formula & symmetry & functional & bulk modulus [GPa] \\
\hline
LaYV$_2$O$_8$ & I-4m2 & PET-OMat-S (machine-learned potential) & 112 \\
RuPtNi2Ge2 & P4mm & DFT-PBEsol & 219 \\
IrCu2 & P-3m1 & DFT-PBEsol & 233 \\
AlB$_7$P$_8$ & P3m1 & PET-OMat-S (machine-learned potential) & 134 \\
Hf2Sn & P63/mmc & DFT-PBEsol & 124 \\
AgCuAl6 & P4/mmm & EAM (force field) & 104 \\
SrHSI & P6$_3$mc & PET-OMat-S (machine-learned potential) & 19 \\
Sr2Cu2InSi & P4mm & DFT-PBEsol & 47 \\
Ti$_3$Ru$_4$Cu & Pmmm & MACE-MPA-0 (machine-learned potential) & 222 \\
BaSrCa2P2O & I4mm & DFT-PBEsol & 57 \\
NiCuZnAl & P4mm & DFT-PBEsol & 151 \\
BaRhIrSi$_2$ & I-4m2 & SG4 & 81 \\
CsSrInBr$_6$ & P312 & DFT-PBEsol & 11 \\
LaYRhGe & Amm2 & PET-MAD-S 1.6 (machine-learned potential) & 73 \\
Cs$_2$Al$_2$Sb$_2$S & C2/m & PET-OMAD-S (machine-learned potential) & 22 \\
Mo$_2$RuAl$_3$ & P6$_3$/mmc & DFT-PBEsol & 194 \\